Calculated properties

Within SevenNet-l3i5 (machine-learned potential), orthorhombic ordered PdGe₀.₅Si₀.₅ (#31) is found to have a G_VRH of 29.86 GPa and a Young's modulus E in the Hill approximation of 83.49 GPa.
Within LDA, the (112̄0) facet of rhombohedral CdSnAs₂ (#166) (7.9 Å film) is found to have a computed energy gap of 0.00 eV. In the lab, bulk CdSnAs2 (chalcopyrite, I-42d) shows a band gap of 0.26 eV.
Within PBE, MgTaNbO6 (P42nm) is found to have an a of 4.772 Å, a c of 9.236 Å, a ρ_calc of 6.222 g/cm^3, a mean nearest-neighbour distance of 2.003 Å and a shortest interatomic distance of 1.982 Å.
Within PBE, Ti3CrN4 (Pm-3m) (remark: doubtful: it includes the strain energy of another functional's geometry) is found to have a ΔEf of -1.62 eV per atom.